Relaxed structures from a DFT study of F on C's site at the Si core of the Lomer edge dislocation in SiC (F-43m)

They can include metastable forms and reference structures, such as a clean host or a free molecule. Learned potentials proposed many of the starting structures, and made any amorphous part.

The defect in the dipole's cell (C279FSi280, charge +1), relaxed in r2SCAN:
560
Lattice="15.3561 -15.482 -1.5404 15.3562 15.482 1.5401 0 0 12.3218" pbc="T T T"
Si 9.764 -5.048 -0.208
Si 15.312 -13.818 -0.001
C 16.969 -12.725 0
C 13.915 -12.649 -0.005
Si 15.75 -9.396 -0.005
Si 18.831 -9.445 0
Si 12.737 -9.313 -0.009
Si 9.73 -9.206 -0.011
C 20.434 -8.355 0
C 14.277 -8.262 -0.009
C 17.316 -8.306 -0.003
C 8.185 -8.191 -0.01
C 11.264 -8.196 -0.017
Si 12.767 -5.071 -0.023
Si 15.749 -4.989 -0.008
Si 18.829 -4.949 -0.003
Si 21.969 -4.88 -0.001
Si 25.119 -4.88 -0.001
C 5.106 -4.054 0.036
C 11.261 -4.027 -0.039
C 14.189 -3.903 -0.013
C 17.227 -3.86 -0.005
C 20.345 -3.791 -0.002
C 26.744 -3.79 -0.002
C 23.545 -3.692 -0.002
Si 7.053 -1.066 0.028
Si 9.341 -1.049 -0.019
Si 4.18 -0.678 0.008
Si 12.21 -0.676 -0.014
Si 1.124 -0.58 0.003
Si 15.259 -0.582 -0.006
Si 18.361 -0.515 -0.003
Si 28.731 -0.513 -0.002
Si 21.554 -0.364 -0.003
Si 25.537 -0.363 -0.004
Si 6.404 -5.271 0.074
F 7.651 -4.165 0.617
C 9.666 -6.057 1.43
C 15.062 -14.902 1.54
Si 14.072 -11.56 1.534
Si 17.123 -11.631 1.54
C 18.761 -10.564 1.541
C 15.663 -10.488 1.536
C 12.673 -10.368 1.528
Si 8.179 -7.165 1.514
Si 14.284 -7.192 1.529
Si 17.327 -7.194 1.537
Si 20.436 -7.206 1.54
Si 23.542 -7.209 1.54
Si 11.236 -7.13 1.487
C 12.771 -6.105 1.52
C 15.788 -6.082 1.533
C 18.869 -6.076 1.538
C 21.989 -6.037 1.539
Si 11.138 -3.033 1.521
Si 14.047 -2.823 1.529
Si 17.102 -2.759 1.535
Si 20.26 -2.667 1.538
Si 26.826 -2.665 1.538
Si 23.543 -2.537 1.538
C 9.583 -2.101 1.514
C 12.438 -1.759 1.527
C 15.466 -1.669 1.534
C 18.562 -1.61 1.538
C 28.522 -1.609 1.538
C 21.773 -1.479 1.538
C 25.314 -1.478 1.537
Si 6.24 1.433 1.547
Si 10.14 1.435 1.532
Si 3.047 1.598 1.544
Si 13.33 1.598 1.535
Si 16.419 1.662 1.538
Si 19.44 1.758 1.539
Si 27.648 1.761 1.535
Si 22.255 2.086 1.536
Si 24.833 2.087 1.534
C 8.188 2.403 1.543
C 4.784 2.649 1.543
C 11.594 2.651 1.537
C 14.763 2.757 1.538
C 17.816 2.831 1.54
C 20.702 3.05 1.539
C 26.386 3.051 1.532
C 23.544 3.324 1.534
Si 6.623 5.944 1.542
Si 9.751 5.944 1.54
Si 12.899 6.037 1.539
Si 15.977 6.082 1.541
Si 18.985 6.157 1.542
Si 22.002 6.272 1.537
C 8.188 7.109 1.54
C 11.297 7.127 1.54
C 14.413 7.176 1.54
C 17.449 7.216 1.545
C 20.457 7.274 1.546
Si 12.901 10.534 1.54
Si 15.976 10.492 1.543
C 14.503 11.624 1.541
C 17.536 11.58 1.548
C 6.592 -6.217 1.585
Si 5.208 -3.003 1.584
C 6.718 -1.999 1.607
C 3.904 -1.751 1.554
Si 18.932 10.401 1.558
Si 8.117 -3.041 1.826
C 11.249 -8.169 3.035
Si 15.311 -13.817 3.079
C 16.966 -12.723 3.082
C 13.914 -12.648 3.074
Si 15.746 -9.395 3.075
Si 18.829 -9.446 3.083
Si 12.725 -9.299 3.055
Si 9.725 -9.197 3.062
C 20.432 -8.356 3.081
C 14.273 -8.259 3.068
C 17.314 -8.306 3.078
C 8.187 -8.175 3.059
Si 6.614 -5.176 3.125
Si 9.717 -5.144 3.052
Si 12.737 -5.07 3.067
Si 15.735 -4.989 3.073
Si 18.823 -4.949 3.078
Si 21.967 -4.88 3.079
Si 25.118 -4.88 3.079
C 5.163 -4.059 3.105
C 11.193 -4.056 3.066
C 14.164 -3.905 3.07
C 17.217 -3.86 3.076
C 20.341 -3.791 3.078
C 26.744 -3.79 3.079
C 23.543 -3.692 3.079
Si 7.017 -0.997 3.146
Si 9.334 -1.036 3.096
Si 4.162 -0.669 3.096
Si 12.205 -0.68 3.071
Si 1.116 -0.579 3.085
Si 15.254 -0.583 3.075
Si 18.358 -0.515 3.078
Si 28.727 -0.513 3.078
Si 21.552 -0.364 3.078
Si 25.535 -0.363 3.077
C 5.884 0.403 3.107
C 10.477 0.367 3.068
C 2.791 0.521 3.088
C 13.577 0.514 3.074
C 16.666 0.577 3.078
C 19.762 0.675 3.079
C 27.324 0.676 3.075
C 22.725 1.07 3.076
C 24.361 1.07 3.075
Si 8.186 3.577 3.083
Si 4.908 3.76 3.086
Si 11.465 3.76 3.077
Si 14.605 3.849 3.078
Si 17.654 3.916 3.081
Si 20.608 4.099 3.079
Si 26.477 4.102 3.071
Si 23.544 4.287 3.074
C 6.597 4.779 3.083
C 9.777 4.78 3.08
C 12.968 4.919 3.079
C 16.064 4.992 3.081
C 19.051 5.108 3.083
C 22.012 5.273 3.077
C 25.072 5.273 3.069
Si 11.291 8.277 3.08
Si 14.394 8.286 3.082
Si 17.421 8.277 3.09
Si 20.412 8.253 3.112
C 9.74 9.446 3.08
C 12.857 9.406 3.08
C 15.93 9.398 3.084
C 18.931 9.354 3.096
Si 14.623 12.725 3.082
Si 17.666 12.663 3.09
C 16.253 13.816 3.084
C 8.16 -4.184 3.172
C 15.066 -14.904 4.619
Si 14.071 -11.557 4.609
Si 17.123 -11.631 4.622
C 18.762 -10.564 4.627
C 15.664 -10.487 4.616
C 12.673 -10.362 4.597
Si 8.188 -7.184 4.612
Si 11.272 -7.181 4.596
Si 14.29 -7.195 4.61
Si 17.329 -7.194 4.618
Si 20.437 -7.205 4.621
Si 23.543 -7.209 4.621
C 6.629 -6.191 4.643
C 9.73 -6.172 4.586
C 12.778 -6.116 4.606
C 15.79 -6.082 4.614
C 18.869 -6.076 4.618
C 21.989 -6.037 4.62
Si 5.242 -3.011 4.648
Si 11.129 -3.015 4.612
Si 14.046 -2.821 4.612
Si 17.1 -2.758 4.616
Si 20.259 -2.666 4.618
Si 26.828 -2.666 4.619
Si 23.544 -2.537 4.618
C 9.602 -2.049 4.627
C 3.924 -1.757 4.632
C 12.446 -1.758 4.61
C 15.467 -1.669 4.615
C 18.562 -1.61 4.618
C 28.525 -1.609 4.619
C 21.773 -1.479 4.618
C 25.315 -1.478 4.617
Si 10.138 1.435 4.619
Si 6.231 1.452 4.645
Si 3.044 1.602 4.629
Si 13.329 1.597 4.615
Si 16.418 1.662 4.618
Si 19.439 1.759 4.619
Si 27.647 1.761 4.615
Si 22.255 2.086 4.616
Si 24.832 2.087 4.614
C 8.185 2.407 4.625
C 4.776 2.66 4.634
C 11.593 2.651 4.614
C 14.762 2.757 4.617
C 17.815 2.83 4.621
C 20.701 3.05 4.619
C 26.385 3.052 4.611
C 23.543 3.324 4.614
Si 6.622 5.943 4.624
Si 9.75 5.944 4.621
Si 12.898 6.038 4.619
Si 15.975 6.081 4.623
Si 18.978 6.148 4.632
Si 22.003 6.277 4.616
C 8.186 7.108 4.621
C 11.296 7.127 4.62
C 14.411 7.175 4.621
C 17.445 7.212 4.628
C 20.445 7.256 4.643
Si 18.976 10.405 4.636
Si 12.903 10.533 4.621
Si 15.986 10.491 4.625
C 14.509 11.623 4.622
C 17.556 11.575 4.627
Si 8.18 -3.164 4.686
C 6.765 -2.04 4.662
Si 12.743 -9.32 6.142
Si 9.733 -9.207 6.147
C 14.281 -8.264 6.15
C 11.276 -8.21 6.132
Si 9.734 -5.167 6.135
Si 12.742 -5.073 6.147
C 11.2 -4.06 6.146
Si 26.478 4.106 6.147
C 25.073 5.278 6.143
Si 15.314 -13.817 6.157
C 16.972 -12.727 6.163
C 13.917 -12.648 6.151
Si 15.752 -9.397 6.156
Si 18.832 -9.444 6.164
C 20.435 -8.355 6.162
C 17.318 -8.305 6.159
C 8.188 -8.196 6.15
Si 6.646 -5.167 6.178
Si 15.738 -4.989 6.154
Si 18.825 -4.949 6.158
Si 21.968 -4.88 6.16
Si 25.121 -4.88 6.16
C 8.189 -4.189 6.178
C 5.178 -4.063 6.178
C 14.168 -3.906 6.151
C 17.219 -3.86 6.156
C 20.342 -3.79 6.159
C 26.747 -3.79 6.159
C 23.545 -3.692 6.159
Si 7.037 -1.032 6.203
Si 9.341 -1.03 6.168
Si 4.175 -0.675 6.174
Si 12.204 -0.675 6.152
Si 1.122 -0.581 6.164
Si 15.255 -0.582 6.156
Si 18.359 -0.515 6.158
Si 28.73 -0.513 6.158
Si 21.553 -0.364 6.158
Si 25.537 -0.363 6.157
C 5.896 0.378 6.181
C 10.482 0.38 6.157
C 2.798 0.515 6.168
C 13.58 0.516 6.154
C 16.668 0.578 6.158
C 19.764 0.675 6.159
C 27.326 0.676 6.156
C 22.726 1.071 6.157
C 24.363 1.071 6.156
Si 8.188 3.577 6.167
Si 4.91 3.759 6.174
Si 11.467 3.761 6.158
Si 14.607 3.85 6.159
Si 17.654 3.914 6.164
Si 20.61 4.101 6.159
Si 23.546 4.29 6.153
C 6.598 4.78 6.166
C 9.778 4.78 6.162
C 12.969 4.92 6.158
C 16.065 4.991 6.162
C 19.05 5.102 6.17
C 22.016 5.274 6.156
Si 11.293 8.277 6.161
Si 14.399 8.287 6.162
Si 17.434 8.282 6.168
Si 20.445 8.284 6.178
C 9.742 9.446 6.16
C 12.861 9.406 6.161
C 15.938 9.398 6.164
C 18.947 9.36 6.172
Si 14.629 12.725 6.162
Si 17.682 12.661 6.168
C 16.262 13.813 6.164
C 15.07 -14.903 7.699
Si 14.078 -11.564 7.692
Si 17.128 -11.633 7.701
C 18.766 -10.565 7.704
C 15.669 -10.49 7.696
C 12.683 -10.375 7.685
Si 8.194 -7.188 7.69
Si 11.291 -7.2 7.674
Si 14.297 -7.198 7.69
Si 17.333 -7.194 7.698
Si 20.44 -7.205 7.701
Si 23.545 -7.208 7.701
C 6.644 -6.183 7.716
C 9.752 -6.199 7.655
C 12.787 -6.121 7.685
C 15.795 -6.083 7.694
C 18.873 -6.076 7.699
C 21.992 -6.036 7.7
Si 8.202 -3.175 7.695
Si 5.253 -3.019 7.717
Si 11.136 -3.014 7.686
Si 14.051 -2.821 7.691
Si 17.104 -2.758 7.697
Si 20.261 -2.666 7.699
Si 26.831 -2.665 7.699
Si 23.546 -2.537 7.699
C 6.78 -2.061 7.735
C 9.613 -2.047 7.697
C 3.934 -1.762 7.712
C 12.454 -1.757 7.689
C 15.471 -1.669 7.695
C 18.565 -1.61 7.698
C 28.529 -1.609 7.699
C 21.775 -1.479 7.698
C 25.317 -1.478 7.698
Si 6.247 1.419 7.727
Si 10.145 1.443 7.697
Si 3.051 1.595 7.71
Si 13.333 1.603 7.694
Si 16.421 1.663 7.7
Si 19.442 1.76 7.7
Si 27.65 1.763 7.694
Si 22.258 2.088 7.697
Si 24.835 2.089 7.694
C 8.193 2.403 7.707
C 4.789 2.642 7.718
C 11.599 2.658 7.697
C 14.767 2.76 7.697
C 17.818 2.831 7.704
C 20.704 3.052 7.7
C 26.388 3.055 7.69
C 23.546 3.327 7.694
Si 6.624 5.944 7.705
Si 9.753 5.944 7.702
Si 12.901 6.037 7.7
Si 15.98 6.083 7.703
Si 18.989 6.158 7.708
Si 22.003 6.273 7.698
C 8.189 7.109 7.702
C 11.298 7.127 7.701
C 14.415 7.176 7.702
C 17.452 7.216 7.707
C 20.457 7.269 7.714
Si 18.991 10.409 7.711
Si 12.907 10.534 7.701
Si 15.994 10.493 7.704
C 14.514 11.623 7.702
C 17.565 11.575 7.707
Si 15.316 -13.818 9.239
C 16.973 -12.727 9.242
C 13.918 -12.649 9.235
Si 15.756 -9.399 9.236
Si 18.834 -9.445 9.242
Si 12.75 -9.326 9.225
Si 9.735 -9.205 9.232
C 20.437 -8.355 9.242
C 14.285 -8.266 9.23
C 17.321 -8.306 9.238
C 8.187 -8.187 9.238
C 11.285 -8.217 9.216
Si 9.757 -5.191 9.178
Si 6.665 -5.149 9.24
Si 12.752 -5.074 9.224
Si 15.744 -4.99 9.234
Si 18.829 -4.949 9.238
Si 21.97 -4.88 9.24
Si 25.122 -4.88 9.24
C 8.223 -4.21 9.185
C 11.211 -4.061 9.222
C 14.177 -3.906 9.23
C 17.224 -3.86 9.237
C 20.345 -3.79 9.239
C 26.749 -3.79 9.24
C 23.547 -3.692 9.239
Si 9.354 -1.036 9.237
Si 12.215 -0.667 9.225
Si 1.129 -0.58 9.243
Si 15.261 -0.581 9.235
Si 18.363 -0.515 9.238
Si 28.734 -0.512 9.238
Si 21.556 -0.363 9.238
Si 25.539 -0.362 9.237
C 10.485 0.384 9.231
C 2.808 0.508 9.249
C 13.587 0.523 9.231
C 16.672 0.578 9.238
C 19.767 0.675 9.239
C 27.329 0.677 9.235
C 22.729 1.071 9.236
C 24.366 1.072 9.235
Si 8.191 3.575 9.245
Si 11.469 3.76 9.24
Si 14.609 3.85 9.239
Si 17.659 3.918 9.245
Si 20.611 4.1 9.242
Si 26.482 4.103 9.231
Si 23.547 4.289 9.235
C 6.6 4.779 9.245
C 9.78 4.78 9.242
C 12.972 4.92 9.241
C 16.068 4.993 9.243
C 19.057 5.111 9.25
C 22.015 5.273 9.24
C 25.075 5.275 9.231
Si 11.295 8.277 9.241
Si 14.403 8.288 9.242
Si 17.44 8.285 9.246
Si 20.458 8.295 9.248
C 9.744 9.446 9.241
C 12.864 9.407 9.242
C 15.943 9.4 9.245
Si 14.634 12.725 9.242
Si 17.69 12.661 9.247
C 16.268 13.812 9.244
C 5.186 -4.068 9.256
Si 7.064 -1.1 9.305
Si 4.189 -0.684 9.253
C 5.92 0.332 9.276
Si 4.913 3.757 9.25
C 18.953 9.362 9.25
C 9.764 -6.209 10.711
Si 8.384 -3.299 10.748
C 15.067 -14.904 10.78
Si 14.076 -11.562 10.776
Si 17.126 -11.632 10.781
C 18.764 -10.564 10.782
C 15.667 -10.489 10.777
C 12.679 -10.37 10.773
Si 8.21 -7.183 10.778
Si 11.297 -7.202 10.754
Si 14.3 -7.199 10.769
Si 17.334 -7.195 10.778
Si 20.44 -7.205 10.781
Si 23.545 -7.209 10.781
C 6.675 -6.126 10.826
C 12.791 -6.12 10.764
C 15.798 -6.083 10.774
C 18.874 -6.076 10.779
C 21.992 -6.037 10.781
Si 5.274 -3.041 10.801
Si 11.183 -2.991 10.75
Si 14.069 -2.819 10.768
Si 17.111 -2.758 10.777
Si 20.264 -2.666 10.779
Si 26.831 -2.665 10.779
Si 23.546 -2.537 10.779
C 9.664 -2.025 10.764
C 3.964 -1.77 10.794
C 12.489 -1.74 10.759
C 15.485 -1.667 10.774
C 18.57 -1.61 10.778
C 28.531 -1.608 10.779
C 21.777 -1.479 10.779
C 25.318 -1.478 10.778
Si 6.244 1.423 10.795
Si 10.143 1.433 10.778
Si 3.052 1.596 10.786
Si 13.333 1.599 10.776
Si 16.422 1.662 10.779
Si 19.442 1.758 10.78
Si 27.651 1.762 10.776
Si 22.258 2.086 10.777
Si 24.836 2.088 10.776
C 8.191 2.401 10.786
C 4.788 2.644 10.789
C 11.596 2.651 10.781
C 14.766 2.758 10.779
C 17.818 2.831 10.782
C 20.704 3.049 10.78
C 26.389 3.053 10.773
C 23.546 3.325 10.776
Si 6.626 5.944 10.784
Si 9.753 5.944 10.782
Si 12.902 6.038 10.781
Si 15.982 6.083 10.783
Si 18.995 6.166 10.79
Si 22.008 6.274 10.781
C 8.19 7.109 10.782
C 11.299 7.127 10.781
C 14.417 7.176 10.782
C 17.455 7.218 10.786
C 20.471 7.287 10.796
Si 18.995 10.409 10.788
Si 12.909 10.534 10.781
Si 15.997 10.493 10.784
C 14.518 11.623 10.782
C 17.571 11.575 10.788
C 6.869 -2.191 10.868
C 5.909 0.351 12.33
C 10.48 0.365 12.321
C 2.802 0.512 12.326
C 13.583 0.517 12.317
C 16.67 0.578 12.319
C 19.765 0.675 12.32
C 27.327 0.677 12.316
C 22.727 1.07 12.317
C 24.364 1.071 12.316
Si 8.189 3.576 12.323
Si 4.911 3.758 12.325
Si 11.467 3.76 12.319
Si 14.608 3.85 12.32
Si 17.657 3.916 12.322
Si 20.61 4.098 12.321
Si 26.481 4.102 12.313
Si 23.546 4.287 12.316
C 6.599 4.779 12.324
C 9.779 4.78 12.322
C 12.97 4.919 12.321
C 16.067 4.992 12.322
C 19.054 5.108 12.324
C 22.014 5.271 12.319
C 25.075 5.274 12.312
Si 11.294 8.277 12.321
Si 14.4 8.287 12.322
Si 17.435 8.281 12.326
Si 20.452 8.298 12.334
C 9.743 9.446 12.321
C 12.862 9.407 12.322
C 15.94 9.399 12.325
C 18.949 9.365 12.333
Si 14.635 12.725 12.322
Si 17.697 12.66 12.326
C 16.277 13.814 12.324
